First-principles data

formula, case, theory, remark, "surface energy (mean of both faces, relative to the crystal and free H2O at 0 K) [J/m²]", "energy change from the bare film (per H2O taken up, negative if favorable) [eV]"
unsupported (110) nanosheet comprising 6 cationic layers of t-Hf0.5Zr0.5O2 (P42/nmc), "indexed on a 3.6 × 3.6 × 5.2 Å cell, Hf and Zr in alternate planes, with 1 H2O taken up on each face per 26 Å² cell", LDA on r2SCAN+rVV10 geometries, the same calculation in r2SCAN+rVV10 missed its lab check; it may have no barrier to the lower form; only metastable, 0.69, -2.456